DFT results

Q: What does SOGGA give for Sn4Zn2S3Se3 (C2/m) (at 1.5 GPa)?
A: The density of states within about 0.4 eV of the Fermi energy is 0.152 states/eV per atom.

Task: estimate the r2SCAN result for Pt3Ti3Ge2Si (Imm2) (ε_biax = -1.6% in the (001) plane).
Answer: electron effective mass 0.51 m0

Task: estimate the PBEsol result for Ir3Co5 intermetallic (Pmm2).
Answer: mean atomic volume 12 A^3/atom

Q: What does HSE06 give for SbSO (I4/mmm) (cell parameters taken from SbSeO)?
A: The computed smallest direct gap is 1.119 eV.

Task: estimate the HSE06 result for Co2Ag intermetallic (I4/mcm).
Answer: magnetic moment per atom 1.4 μ_B/atom

Q: What does LDA give for Ga2TeS (P4/mmm)?
A: The density of states within about 0.2 eV of the Fermi energy is 0.351 states/eV per atom and the mean magnitude of the group velocity on the Fermi surface is 8.610 10⁵ m/s.

Q: What does N12 give for LaLu5IrSe2 (lanthanum lutetium iridium selenide) (Amm2) (remark: doubtful: it includes the strain energy of another functional's geometry)?
A: The enthalpy of formation is -0.8 eV/atom.

Task: estimate the PET-MAD-S 1.6 (machine-learned potential) result for RbCsAg2Te2 (rubidium cesium silver telluride) (P-3m1).
Answer: lowest ω_opt(Γ) (< 0 if imaginary) 35.87 cm^-1

Task: estimate the AM05 result for SiSn (P-4m2).
Answer: mean atomic volume 27 A^3/atom

Q: What does PET-MAD-S 1.6+D3(BJ) (machine-learned potential) give for C26H26Cl2N2S3 (P-1)?
A: The enthalpy of formation is 0.0 eV/atom.

Task: estimate the r2SCAN result for CuLaBaS2Se (Cmcm).
Answer: enthalpy of formation -2.0 eV/atom

Task: estimate the r2SCAN+D3(BJ) result for P4Te3 (R-3m).
Answer: mean atomic volume 22 A^3/atom

Q: What does r2SCAN give for MoPt2 intermetallic (Immm) (+2% equibiaxial strain in (010), other strain components zero)?
A: The avg. NN distance r_NN is 2.765 Å, the min. Mo–1NN distance is 2.790 Å and the first-shell Mo bond distance (max.) is 2.860 Å.

Q: What does PBEsol give for CdAg2SiSTe3 (Cm)?
A: The mean atomic volume is 28 A^3/atom.

Q: What does PBEsol give for CuZn4O5 (copper zinc oxide) (Immm)?
A: The mean atomic volume is 10 A^3/atom.

Q: What does PBEsol give for SrMgPd2Hg intermetallic (I-4m2)?
A: The density of states within about 0.2 eV of the Fermi energy is 0.378 states/eV per atom.